At the r2SCAN+rVV10 level, a slab model of the orthorhombic Pca21 ZrO2 (111) surface (free-standing, 8 cation layers) (polar axis c, with 4 H2O taken up on each face per 46 Å² cell) (remark: not checked against measurements) shows an average nearest-neighbour bond length in cation plane 7 starting from the polarisation's positive face of 2.139 Å and an average nearest-neighbour bond length in cation plane 8 starting from the polarisation's positive face of 2.144 Å.

At the transition-state theory on PBE0-D3(BJ) level, the gas-phase reaction B(iPr)Cl2 → BHCl2 + propene (remark: not checked against measurements) shows a log10 of the first-order rate coefficient at the high-pressure limit, in s⁻¹, at 200 °C of -5.7, a log10 of the first-order rate coefficient at the high-pressure limit, in s⁻¹, at 300 °C of -2.5 and a log10 of the first-order rate coefficient at the high-pressure limit, in s⁻¹, at 400 °C of -0.3.

According to PBEsol, the asymmetric 55° grain boundary (-11 7 4 1)/(-3 4 -1 -6) in hcp Ru (remark: not checked against measurements) has an EGB of 2.34 J m-2.

According to r2SCAN on PBEsol geometries, randomly distributed substitutional Al on Cu sites in Cu (Fm-3m, #225) (2.9 per 100 lattice sites) has an approximate relative contribution of copper to the PDOS at EF of 99 % and an approximate relative contribution of aluminum to the PDOS at EF of 1 %.

At the transition-state theory on optB88-vdW//r2SCAN+rVV10 level, the reaction O-H* + MoF6 → O-MoF5* + HF at a full inhibitor layer of bis(dimethylamino)dimethylsilane (bound by SiMe2(NMe2)2 + H* → SiC4H12N* + C2H7N; 2.1 per nm²) on amorphous SiO2 film surface with an areal OH density of 4.1/nm² (1.45 nm² cell, gas at 10 Pa) (remark: not checked against measurements; one patch of a glass that a learned potential made; the slab has a lower form; with estimated vibrations) shows a log10 of the site-normalized net reaction rate in s⁻¹ at 250 °C, with competing channels neglected of -6.1, a log10 of the site-normalized net reaction rate in s⁻¹ at 400 °C, with competing channels neglected of -4.9 and a log10 of the site-normalized net reaction rate in s⁻¹ at 550 °C, with competing channels neglected of -4.0.

According to HSE06-D3(BJ)//r2SCAN+rVV10, the reaction SnH3* → SnH* + H2(g) (elimination from an adsorbed fragment; the group's H leaves with one of its own H atoms) at the two atoms of one dimer (Ge-SnH3 and Ge-H) on otherwise H-passivated Si(001)-2×1 surface (2.36 nm² cell) (remark: not checked against measurements; the surface rearranged as it relaxed) has a ΔE to the non-interacting products (reaction energy) of 0.70 eV, an energy of reaction to the adsorbed products (desorption not included) of 0.55 eV and a product desorption energy of 0.15 eV.

At the one-shot HSE06 on r2SCAN+rVV10 orbitals and geometries level, a free-standing (210) film of 5 cation layers cut from brookite (Pbca) TiO2 (indexed on a 9.2 × 5.4 × 5.1 Å cell, bare) (remark: not checked against measurements; one-shot gaps come out too wide in this compound; the k-mesh can miss a band edge) shows an average electron affinity (EA) of the top and bottom surfaces of 4.04 eV and a calculated bandgap (counting any surface states) of 4.18 eV.

According to B2GP-PLYP-D3(BJ)//ωB97X-D3(BJ), dissociative electron capture by gaseous SeO2Cl2 to give SeO2Cl + Cl⁻ (remark: not checked against measurements) has a thermochemical threshold Eth(0 K) of -1.57 eV.

At the LDA level, vacancy-compensated Mg-doped Pca2₁ ZrO2, Mg on 3.12% of cation sites and vacancies on 1.56% of O sites ((111) film at +1% biaxial strain, one quasi-random Zr31MgO63 cell, uniform polarization reversal through the tetragonal structure) (remark: not checked against measurements) shows a polarization reversal barrier of 22.6 meV per formula unit, an energy of the polarization-reversed state with respect to the starting state, for a fixed dopant arrangement of 6.2 meV per formula unit and a Ps = ΔP/2 along the c axis of 49.3 μC cm⁻².

According to r2SCAN+rVV10, the reaction Mo(CO)6 → Mo(CO)5* + CO* (dissociative adsorption) on Mo(110) clean surface (1.12 nm² cell) (remark: the saddle covers only a later part of the step) has a TS bond length of the Mo–C bond that is cleaved of 2.81 Å and a νi(TS), lower bound of 102 cm^-1.

According to harmonic transition-state theory on optB88-vdW//rev-vdW-DF2, the reaction N2* → 2 N* on Si-terminated C54-TiSi2(111) (remark: the same calculation in rev-vdW-DF2 missed its lab check on barriers) has a lg(k_fwd/s⁻¹) at 200 °C of 4.2, a lg(k_fwd/s⁻¹) at 300 °C of 5.5, a lg(k_fwd/s⁻¹) at 400 °C of 6.4, a log10 of the site-normalized backward rate constant in s⁻¹ at unit coverages, 300 °C of -12.5 and a reactive sticking coefficient at 300 °C (log10) of -7.2.

At the RPBE//rev-vdW-DF2 level, Si2H6 on the Si-terminated (111) surface of NiSi2 (remark: the same calculation in rev-vdW-DF2 missed its lab check) shows an energy of adsorption (negative = exothermic) of 0.20 eV and a ΔE_form (ref. SiH4(g) and H2(g)) of 0.32 eV.

At the r²SCAN level, Y5Si3C (P63/mcm) shows an a of 8.449 Å and a c-axis length of 6.472 Å.

At the rev-vdW-DF2 level, Si vacancy in freestanding monolayer WSi2N4 (remark: depends on the cell's size; not checked against measurements) shows a formation energy when neutral (from diamond-structure Si) of 8.66 eV.

At the ωB97M-V without VV10//ωB97X-D3(BJ) level, gaseous BH2(OMe) (name: methoxyborane) shows a μ of 1.66 D.

According to ωB97X-D3(BJ), gaseous WOCl4(OH2)⁻ (doublet, anion of: aquatetrachlorooxotungsten) has a q_Hirshfeld(W) of 0.46 e, a Hirshfeld charge of the monatomic O ligand on the W center of -0.31 e, a lowest net atomic charge on Cl from Hirshfeld population analysis of -0.31 e, a highest Hirshfeld charge on any Cl atom of -0.30 e, a Hirshfeld charge on the aqua ligand of 0.08 e and a spin population (Hirshfeld) of the tungsten atom of 0.82.

According to HSE06 ΔSCF on r2SCAN+rVV10 geometries, a C atom (in C9H24HfN3; bonded to 3 H and N; C-N 1.46 Å) of the adsorbed product of the step Hf(NEtMe)4 → Hf(NEtMe)3* + NEtMe* on bare monoclinic HfO2(-111) (coverage 0.76 per nm²) (remark: its lab check passed, but had no case like this; the product may have lower forms) has a binding energy Eb of the carbon 1s level with respect to the vacuum level of the surface without adsorbates (calibrated to one measured line) of 290.46 eV.

According to ωB97M-V/C-PCM//B3LYP-D4, the aqueous cleavage of the Si-C bond of SiF-CH2 at a corner of the cage Si4(CH2)6, whose other corners bear H (a cluster model of SiC) by water (3 further explicit waters, in pure water, associative path) (remark: this method missed its lab check) has a ΔG‡ at 25 °C (maximum rise in G from the reactants or any prior minimum) of 201.7 kJ/mol and a log10 of the pseudo-first-order Eyring rate constant per bond in s⁻¹ at 25 °C in pure water of -22.6.

According to r²SCAN, an O atom (bonded to 1 In, 1 Ga and 2 Zn; 2.98 Å from the defect) at an O vacancy holding one H (charge -1; as H on metal; the missing O was bonded to 1 In, 2 Ga and 1 Zn; nearest metals Zn at 1.8 Å, Ga at 2.2 Å, Ga at 2.4 Å, In at 2.5 Å and Ga at 2.9 Å) in amorphous InGaZnO4 (remark: such values missed their lab check; a learned potential made the glass; it may ionize in a larger cell; metals trap two of the electrons, and in HSE06 such forms are almost never as stable as charge +1; includes a lasting rearrangement of the glass) has a NQCC C_Q for ¹⁷O of 1.51 MHz and a η (EFG) of 0.88.

At the r²SCAN level, the Σ5 (310)[001] symmetric tilt coincidence-site-lattice boundary in CsCl-type IrAl with Co occupying the Ir site (one solute atom per 0.85 nm²) (remark: not checked against measurements) shows an E_seg,min (from a substitutional site in bulk IrAl, negative if bound) of 0.34 eV.

At the LAK level, La7Os4C9 (lanthanum osmium carbide) (C2/m, #12) (r2SCAN structure, axes b < c < a) shows a resistivity × mean free path (constant MFP, based on direction-averaged conductivity) of 64.7 ×10⁻¹⁶ Ω m².

At the r²SCAN level, BiRe2O6 (bismuth rhenium oxide) (C2/c, #15) (r2SCAN structure, axes b < c < a) shows an average carrier speed at the Fermi level of 3.54 ×10⁵ m/s.

According to r2SCAN+rVV10, a 5-layer stack of WSe2 in AbA CaC BcB CaC AbA stacking (sites lettered from the bottom, anions in capitals) (remark: not checked against measurements) has a calculated bandgap of 1.25 eV.

At the rev-vdW-DF2 level, the elementary step CHCCHCHC* + * → CCHCHC* + CH* on Si-terminated NbSi2(10-12) (remark: not checked against measurements) shows a ΔE of reaction with adsorbates at infinite separation of -0.37 eV.

According to LAK + Boltzmann transport with a constant relaxation time, La2Pd2Pb (P4/mbm) (r2SCAN structure) (remark: the same calculation in r2SCAN missed its lab check on Hall coefficients for a constant mean free path; the mean Hall coefficient's sign depends on the scattering that is assumed) has an ordinary Hall coefficient R0 at 295 K in a weak field parallel to a (negative for electron-like carriers) of 2.84 ×10⁻¹⁰ m³/C, an ordinary weak-field Hall coefficient at 295 K with the field along the c axis (negative for electron-like carriers) of 0.043 ×10⁻¹⁰ m³/C and a direction-averaged ordinary low-field Hall coefficient RH at 295 K (negative for electrons) of 1.91 ×10⁻¹⁰ m³/C.

At the scalar-relativistic Hartree-Fock level, a two-atom system of uncharged Co and Au in free space (lowest electronic state found, spin-unrestricted) (remark: unlike r2SCAN's) shows a twice the total spin projection (2S_z) at 0.6 Å of 2, a twice the total spin projection (2S_z) at 0.7 Å of 2, a twice the total spin projection (2S_z) at 0.8 Å of 2, a twice the total spin projection (2S_z) at 0.9 Å of 2, a twice the total spin projection (2S_z) at 1 Å of 4 and a twice the total spin projection (2S_z) at 1.1 Å of 4.

According to LAK on r2SCAN geometries, an O vacancy holding one H (charge 0; as H on metal; the missing O was bonded to 1 In and 2 Ga; nearest metals In at 1.6 Å, Ga at 2.0 Å, Ga at 2.7 Å, Ga at 3.5 Å and In at 3.7 Å) in In-Ga-O in the amorphous phase (In:Ga at. ratio 1:1) (remark: not checked against measurements; a learned potential made the glass; this form is never the stable one in HSE06) has a standard deviation of the complete electron paramagnetic resonance line shape from hyperfine coupling to indium, gallium and hydrogen nuclei of 521.9 mT, a residual In, Ga and H hyperfine-induced ESR width without the dominant nucleus (SD of the full spectrum about its centre) of 8.2 mT and a participation ratio (PR) of the spin density as a fraction of a roughly 180-atom cell of 0.029.

According to r2SCAN+rVV10//rev-vdW-DF2, the NH adsorbate layer on the Si termination of ZrSi2(021) (axis convention c < a < b) (0.92 nm² cell) (remark: not checked against measurements) has an average formation energy per adsorbed species at 1.1 per square nanometre, relative to NH3 and H2 in the gas phase of -0.97 eV, an average formation energy per adsorbed species at 4.4 per square nanometre, relative to NH3 and H2 in the gas phase of -0.77 eV and an average formation energy per adsorbed species at 6.6 per square nanometre, relative to NH3 and H2 in the gas phase of -0.72 eV.

At the CCSD(T)//ωB97X-D3(BJ) level, the gas-phase dissociative ionization e⁻ + SiH2(C2H4) → SiH(C2H4)⁺ (rearranged) + H + 2 e⁻ (remark: not checked against measurements) shows a thermochemical threshold Eth(0 K) of 10.70 eV.

At the r²SCAN level, a Si dangling bond (backed by three Si, a centre of the Pb family) near the interface of SiO2 on Si(110) (1.0 Å into the Si from interface 1) (remark: one site in one model; shallow levels aren't counted) shows a stable charge state q for EF = EV (Si) of 0.00 e and a q at EF = E_CBM of Si of -1 e.

At the r²SCAN level, TiN (titanium nitride) (Fm-3m, #225) (in tension along [221], other stresses relaxed) (remark: past the first instability in r2SCAN) shows a strain energy at 30% tensile strain of 714.9 meV per atom, a strain energy at 32.5% tensile strain of 795.3 meV per atom, a strain energy at 35% tensile strain of 875.1 meV per atom and a strain energy at 37.5% tensile strain of 954.0 meV per atom.

At the RPBE//r2SCAN+rVV10 level, the reaction AsH3(g) → AsH2* + H* (dissociative adsorption) at the two atoms of one dimer (bare Ge and bare Ge) on clean Ge0.875Sn0.125(001)-(2×1) with ain-plane = a_Ge (ε = −1.9%) (2.56 nm² cell) (remark: r2SCAN+rVV10 missed its lab check on barriers; one random arrangement of the alloy) shows an Ea from the adsorbed state of 0.74 eV, an ETS relative to separated reactants of 0.55 eV and a reverse activation energy of 1.54 eV.